With transition-state theory on optB88-vdW//r²SCAN+rVV10, we obtain for tetraisopropoxohafnium adsorbed on a full inhibitor layer of acetic acid (bound by AcOH + OH* → C2H3O2* + H2O; 3.4 per nm²), less one molecule per cell, on a-SiO₂ with an OH site density of 4.1 sites/nm² (supercell area 1.45 nm², p_gas = 10 Pa) (remark: not checked against measurements; one patch of a glass that a learned potential made; the slab has a lower form; with estimated vibrations) a base-10 logarithm of the equilibrium fractional coverage of the intact adsorbate at 250 °C, without reactions of 0.0.